Calculated properties

Formula, System, Functional, Remark, Result
gas-phase ligand-exchange reaction WHCl4 + SiH4 → WH2Cl3 + SiH3Cl, -, transition-state theory with Eckart tunneling on r²SCAN-D4//ωB97X-D3(BJ) (ωB97X-V for some structures), not checked against measurements; strong spin-orbit coupling is left out, "log10 of the rate constant in cm³ molecule⁻¹ s⁻¹ (100 °C, high-pressure limit) -20.3; log10 of the rate constant in cm³ molecule⁻¹ s⁻¹ (200 °C, high-pressure limit) -18.9; log10 of the rate constant in cm³ molecule⁻¹ s⁻¹ (300 °C, high-pressure limit) -17.9; log10 of the rate constant in cm³ molecule⁻¹ s⁻¹ (400 °C, high-pressure limit) -17.3"
Si2H6* → SiH3SiH2* + H* on Ru(10-15) precovered with 5.9 Si/nm², 1.35 nm² of surface per periodic cell, harmonic transition-state theory on rev-vdW-DF2, this method missed its lab check on clean surfaces' barriers; an adsorbate has partly split; an adsorbed state may be short-lived; it may split as it lands, log10 of the forward rate constant in s⁻¹ (200 °C) 13.0; log10 of the forward rate constant in s⁻¹ (300 °C) 13.1; log10 of the forward rate constant in s⁻¹ (400 °C) 13.1
amorphous oxide of In and Zn in the atomic ratio 5:1, "O atom (bonded to 3 In; 3.00 Å from the defect) at an O vacancy (charge +2; the missing O was bonded to 4 In; nearest metals In at 2.4 Å, In at 2.4 Å, In at 2.6 Å, In at 2.7 Å and In at 3.6 Å)", DFT-r2SCAN, "not checked against measurements; a learned potential made the glass; without the cell's charged background, about 0.2 eV higher per unit of positive charge; with the core hole its sign may differ", initial-state O 1s binding-energy shift (relative to its element's mean in the defect-free film) -0.24 eV; initial-state O 1s binding-energy shift (relative to the same atom without the defect) 0.16 eV
"hydroxylated monoclinic HfO2(001), with 7.6 bridging OH per nm²", "one impact of a neutral 25 eV Ar atom, incident along the normal, aimed at a point 0.1 Å from the highest Hf atom, on a line that passes 1.83 Å from O at the top and 1.78 Å from O 0.3 Å below the top, slab at 0 K, depths below the host's highest atom, negative above it", r²SCAN molecular dynamics, "one trajectory, not a mean", kinetic energy of the projectile (at 38.9 fs) 9.61 eV; kinetic energy of the projectile (at 47.9 fs) 11.74 eV; kinetic energy of the projectile (at 56.9 fs) 11.96 eV; kinetic energy of the projectile (at 65.9 fs) 11.98 eV; kinetic energy of the projectile (at 74.9 fs) 11.97 eV